[r²SCAN] RuTi (Pm-3m), Hᵢ, at 1 bar H₂, assuming no compound formation (remark: not checked against measurements): log₁₀ solubility of H (H/host atomic ratio) at 100 °C = -10.0, log₁₀ solubility of H (H/host atomic ratio) at 400 °C = -6.8, log₁₀ solubility of H (H/host atomic ratio) at 800 °C = -5.2
[r²SCAN] RuAl (Pm-3m), interstitial H, under 1 bar of H2, if no compound forms (remark: not checked against measurements): log₁₀ solubility of H (H/host atomic ratio) at 100 °C = -8.2, log₁₀ solubility of H (H/host atomic ratio) at 400 °C = -5.8, log₁₀ solubility of H (H/host atomic ratio) at 800 °C = -4.7
[r2SCAN+rVV10 on rescaled r2SCAN geometries] Ni₂Si (Pnma), Hᵢ, at 1 bar H₂, assuming no compound formation (remark: not checked against measurements): log₁₀ solubility of H (H/host atomic ratio) at 100 °C = -16.0, log₁₀ solubility of H (H/host atomic ratio) at 400 °C = -10.5, log₁₀ solubility of H (H/host atomic ratio) at 800 °C = -7.8
[PBEsol on rescaled r2SCAN geometries] Ru (P6₃/mmc), H–vacancy complex, equilibrium vacancies, 1 bar H₂, compound formation excluded (remark: not checked against measurements): log₁₀ solubility of H (H/host atomic ratio) at 100 °C = -38.6, log₁₀ solubility of H (H/host atomic ratio) at 400 °C = -22.8, log₁₀ solubility of H (H/host atomic ratio) at 800 °C = -15.4
[r²SCAN] ZrB₂ (P6/mmm), Hᵢ, at 1 bar H₂, assuming no compound formation (remark: not checked against measurements): log₁₀ solubility of H (H/host atomic ratio) at 100 °C = -23.9, log₁₀ solubility of H (H/host atomic ratio) at 400 °C = -14.9, log₁₀ solubility of H (H/host atomic ratio) at 800 °C = -10.7
[PBEsol on rescaled r2SCAN geometries] Ni₃Si (Pm-3m), Hᵢ, at 1 bar H₂, assuming no compound formation (remark: not checked against measurements; beyond the dilute limit, so only a formal value): log₁₀ solubility of H (H/host atomic ratio) at 100 °C = 0.2, log₁₀ solubility of H (H/host atomic ratio) at 400 °C = -1.7
[r2SCAN+rVV10 on rescaled r2SCAN geometries] MoC (P-6m2), interstitial H, under 1 bar of H2, if no compound forms (remark: not checked against measurements): log₁₀ solubility of H (H/host atomic ratio) at 100 °C = -12.0, log₁₀ solubility of H (H/host atomic ratio) at 400 °C = -8.3, log₁₀ solubility of H (H/host atomic ratio) at 800 °C = -6.6
[r2SCAN+rVV10 on rescaled r2SCAN geometries] IrO₂ (P4₂/mnm), Hᵢ, at 1 bar H₂, assuming no compound formation (remark: not checked against measurements): log₁₀ solubility of H (H/host atomic ratio) at 100 °C = -5.4, log₁₀ solubility of H (H/host atomic ratio) at 400 °C = -4.6, log₁₀ solubility of H (H/host atomic ratio) at 800 °C = -4.2